DFT results

With r²SCAN+rVV10, we obtain for the reaction Ru(tmm)(CO)3 → Ru(CO)3* + tmm* (Ru(tmm)(CO)3 = tricarbonyl(trimethylenemethane)ruthenium) at a full inhibitor layer of butanoic acid (bound by nPrCOOH → C4H7O2* + ½ H2; 6.1 per nm²), less one molecule per cell, on clean Cu(111) (1.48 nm² cell) (remark: an unconfirmed saddle; the inhibitors move aside, over an unknown barrier) a net Bader charge of the reacting Cu atom at the TS of 0.11 e and a net Bader charge of the reacting Ru atom at the TS of 0.64 e.
Calculations on the reaction Ru(cymene)(chd) → C16H21Ru* + H* (by C-H scission, and then H2O leaves to the gas, taking the surface's OH with it; Ru(cymene)(chd) = (1,3-cyclohexadiene)(p-cymene)ruthenium) on Cu2O(100) with 5.6 bridging OH/nm² (model of native copper oxide) (1.43 nm² cell) with r²SCAN+rVV10 yield a net Bader charge of the reacting Cu atom at the TS of 0.52 e, a net Bader charge of the reacting O atom at the TS of -1.17 e, a net Bader charge of the reacting C atom at the TS of -0.46 e and a net Bader charge of the reacting H atom at the TS of 0.44 e.